Q: What does HSE06 give for the O(P) defect in gallium aluminum phosphide GaAl3P4 (space group P-43m, cubic) (chemically ordered alloy) (remark: this method missed its lab check)?
A: The highest stable charge state is 1 e and the lowest stable net charge is -1 e.

Q: What does r2SCAN with HSE06 band edges give for the Sc(Hf) defect in hafnium zirconium oxide HfZrO4 (space group P2_1, monoclinic) (chemically ordered alloy) (remark: this method missed its lab check)?
A: The highest stable charge state is 1 e and the lowest stable net charge is -1 e.

Q: What does HSE06 give for the F(i) defect in zinc blende ZnS (remark: a lower state may be missing; this method missed its lab check)?
A: The highest stable charge state is 1 e and the lowest stable net charge is -1 e.

Task: estimate the r2SCAN with HSE06 band edges result for K on Mg's site in MgZn7Se8 (space group F-43m) (an ordered alloy) (remark: this method missed its lab check).
Answer: highest stable charge state 1 e and lowest stable net charge -1 e

Q: What does r2SCAN+rVV10 with HSE06 band edges give for Pd on Mg's site in MgZnSe2 (space group P-4m2) (an ordered alloy)?
A: The highest stable charge state is 1 e.

Task: estimate the HSE06 result for C on As's site in Al8SbAs7 (space group F-43m) (an ordered alloy, on the 24g site with 4 Al neighbours at a mean 2.47 Å) (remark: not checked against measurements).
Answer: highest stable charge state 0.00 e and lowest stable net charge -1 e

Task: estimate the HSE06 result for the F(S) defect in Ge4SeS3 (space group P-1, triclinic) (ordered alloy, Wyckoff position 2i, coordinated by 3 Ge at an average distance of 2.44 Å) (remark: this method missed its lab check).
Answer: highest stable charge state 1 e and lowest stable net charge -1 e

Task: estimate the DD-RSH-CAM result for the Au(Al) defect in luzonite Ga3AlAs4 (space group P-43m, cubic) (chemically ordered alloy) (remark: a lower state may be missing).
Answer: highest stable charge state 0.00 e

Task: estimate the DD-RSH-CAM result for the B(Ga) defect in gallium aluminum nitride GaAl7N8 (space group Cm, monoclinic) (chemically ordered alloy).
Answer: highest stable charge state 1 e

Q: What does DD-RSH-CAM give for the Pd(Al) defect in aluminum antimonide AlSb (space group F-43m, cubic)?
A: The highest stable charge state is 1 e.